{"formula": "C16H11ClN2O4", "sg": "P-1", "xc": "r2SCAN with spin–orbit coupling", "energy separation of the spin-split valence bands [meV]": 0.00, "valence-band linear Rashba/Dresselhaus spin-splitting coefficient [eV Å]": 0.00, "energy separation of the spin-split conduction bands [meV]": 0.00, "spin-splitting coefficient α for conduction electrons [eV Å]": 0.00}